First-principles data

r²SCAN+U run on MnO5Se in C2/c, T = 600 K finished: cutoff frequency for 50% of the phonon heat transport in 100 nm grains = 92 cm-1, cutoff frequency for 90% of the phonon heat transport in 100 nm grains = 587 cm-1
r²SCAN+rVV10 run on MgBaSe2 in Pnma, T = 300 K finished: cutoff frequency for 50% of the phonon heat transport in 100 nm grains = 52 cm-1, cutoff frequency for 90% of the phonon heat transport in 100 nm grains = 128 cm-1
r²SCAN+U run on Sr2FeO3 in Immm, at 600 K finished: cutoff frequency for 50% of the phonon heat transport in 100 nm grains = 97 cm-1, cutoff frequency for 90% of the phonon heat transport in 100 nm grains = 274 cm-1
r2SCAN run on CaGd2O4 in Fd-3m, at 300 K finished: cutoff frequency for 50% of the phonon heat transport in 100 nm grains = 68 cm-1, cutoff frequency for 90% of the phonon heat transport in 100 nm grains = 151 cm-1
r²SCAN+rVV10 run on Ca2BrClF2 in P4mm, at 600 K finished: cutoff frequency for 50% of the phonon heat transport in 100 nm grains = 80 cm-1, cutoff frequency for 90% of the phonon heat transport in 100 nm grains = 260 cm-1
r²SCAN+U run on V4MgO10 in P-1, T = 600 K finished: cutoff frequency for 50% of the phonon heat transport in 100 nm grains = 87 cm-1, cutoff frequency for 90% of the phonon heat transport in 100 nm grains = 251 cm-1
r²SCAN+U run on Cr4Co3LaO12 in Im-3, T = 600 K finished: cutoff frequency for 50% of the phonon heat transport in 100 nm grains = 99 cm-1, cutoff frequency for 90% of the phonon heat transport in 100 nm grains = 296 cm-1
r²SCAN+U run on Co3LaO6 in C2/m, T = 600 K finished: cutoff frequency for 50% of the phonon heat transport in 100 nm grains = 222 cm-1, cutoff frequency for 90% of the phonon heat transport in 100 nm grains = 364 cm-1
r2SCAN run on Pd3NiHf3As4 in Pm, T = 600 K finished: cutoff frequency for 50% of the phonon heat transport in 100 nm grains = 46 cm-1, cutoff frequency for 90% of the phonon heat transport in 100 nm grains = 89 cm-1
r²SCAN+rVV10 run on Ba3MgUS6 in R-3c, at 600 K finished: cutoff frequency for 50% of the phonon heat transport in 100 nm grains = 42 cm-1, cutoff frequency for 90% of the phonon heat transport in 100 nm grains = 111 cm-1
r²SCAN+rVV10 run on PrRbSe2 in R-3m, T = 300 K finished: cutoff frequency for 50% of the phonon heat transport in 100 nm grains = 58 cm-1, cutoff frequency for 90% of the phonon heat transport in 100 nm grains = 135 cm-1
r²SCAN+rVV10 run on ordered BaTe0.25Se0.25S0.5 in P2/m, T = 300 K finished: cutoff frequency for 50% of the phonon heat transport in 100 nm grains = 49 cm-1, cutoff frequency for 90% of the phonon heat transport in 100 nm grains = 93 cm-1
r2SCAN run on TmNiSb in F-43m, at 600 K finished: cutoff frequency for 50% of the phonon heat transport in 100 nm grains = 79 cm-1, cutoff frequency for 90% of the phonon heat transport in 100 nm grains = 148 cm-1
r2SCAN run on AgCu2SbSe4 in I-42m, at 300 K finished: cutoff frequency for 50% of the phonon heat transport in 100 nm grains = 35 cm-1, cutoff frequency for 90% of the phonon heat transport in 100 nm grains = 89 cm-1
r2SCAN run on Gd6BiO12 in R-3, at 300 K finished: cutoff frequency for 50% of the phonon heat transport in 100 nm grains = 69 cm-1, cutoff frequency for 90% of the phonon heat transport in 100 nm grains = 159 cm-1
r²SCAN+rVV10 run on IrSb3S6 in P21/m, T = 600 K finished: cutoff frequency for 50% of the phonon heat transport in 100 nm grains = 57 cm-1, cutoff frequency for 90% of the phonon heat transport in 100 nm grains = 119 cm-1
r2SCAN run on InSiP3 in Pnma, T = 300 K finished: cutoff frequency for 50% of the phonon heat transport in 100 nm grains = 103 cm-1, cutoff frequency for 90% of the phonon heat transport in 100 nm grains = 240 cm-1
r2SCAN run on MgZnO2 in I-42d, at 600 K finished: cutoff frequency for 50% of the phonon heat transport in 100 nm grains = 95 cm-1, cutoff frequency for 90% of the phonon heat transport in 100 nm grains = 238 cm-1
r²SCAN+rVV10 run on defect chalcopyrite CdAl2Te4 in I-4, at 300 K finished: cutoff frequency for 50% of the phonon heat transport in 100 nm grains = 36 cm-1, cutoff frequency for 90% of the phonon heat transport in 100 nm grains = 93 cm-1
r²SCAN+U run on FeSeO3F in P21/c, T = 600 K finished: cutoff frequency for 50% of the phonon heat transport in 100 nm grains = 62 cm-1, cutoff frequency for 90% of the phonon heat transport in 100 nm grains = 270 cm-1
r2SCAN run on RuY3O6 in R-3, T = 600 K finished: cutoff frequency for 50% of the phonon heat transport in 100 nm grains = 77 cm-1, cutoff frequency for 90% of the phonon heat transport in 100 nm grains = 203 cm-1
r2SCAN run on CuInGeS4 in I-4, at 300 K finished: cutoff frequency for 50% of the phonon heat transport in 100 nm grains = 50 cm-1, cutoff frequency for 90% of the phonon heat transport in 100 nm grains = 71 cm-1
r2SCAN run on CaSi2B2O8 in P-1, T = 300 K finished: cutoff frequency for 50% of the phonon heat transport in 100 nm grains = 145 cm-1, cutoff frequency for 90% of the phonon heat transport in 100 nm grains = 483 cm-1
r2SCAN run on RhMgAgF6 in P-31c, T = 600 K finished: cutoff frequency for 50% of the phonon heat transport in 100 nm grains = 54 cm-1, cutoff frequency for 90% of the phonon heat transport in 100 nm grains = 225 cm-1
r2SCAN run on Sc2BaF8 in C2/m, T = 300 K finished: cutoff frequency for 50% of the phonon heat transport in 100 nm grains = 88 cm-1, cutoff frequency for 90% of the phonon heat transport in 100 nm grains = 286 cm-1
r2SCAN run on GaSbO4 in P21/c, T = 300 K finished: cutoff frequency for 50% of the phonon heat transport in 100 nm grains = 128 cm-1, cutoff frequency for 90% of the phonon heat transport in 100 nm grains = 292 cm-1
r²SCAN+rVV10 run on InMn2AgSe4 in I-42m, T = 300 K finished: cutoff frequency for 50% of the phonon heat transport in 100 nm grains = 43 cm-1, cutoff frequency for 90% of the phonon heat transport in 100 nm grains = 107 cm-1
r2SCAN run on LaGeBO5 in P31, T = 300 K finished: cutoff frequency for 50% of the phonon heat transport in 100 nm grains = 67 cm-1, cutoff frequency for 90% of the phonon heat transport in 100 nm grains = 472 cm-1
r²SCAN+U run on Mg14ZnCoO16 in P4/mmm, at 600 K finished: cutoff frequency for 50% of the phonon heat transport in 100 nm grains = 169 cm-1, cutoff frequency for 90% of the phonon heat transport in 100 nm grains = 441 cm-1
r²SCAN+U+rVV10 run on MnK4Br6 in R-3c, T = 300 K finished: cutoff frequency for 50% of the phonon heat transport in 100 nm grains = 31 cm-1, cutoff frequency for 90% of the phonon heat transport in 100 nm grains = 89 cm-1
r2SCAN run on CuRbO2 in Cmcm, T = 300 K finished: cutoff frequency for 50% of the phonon heat transport in 100 nm grains = 161 cm-1, cutoff frequency for 90% of the phonon heat transport in 100 nm grains = 338 cm-1
r2SCAN run on alpha-AlLiO2 in R-3m, T = 600 K finished: cutoff frequency for 50% of the phonon heat transport in 100 nm grains = 251 cm-1, cutoff frequency for 90% of the phonon heat transport in 100 nm grains = 575 cm-1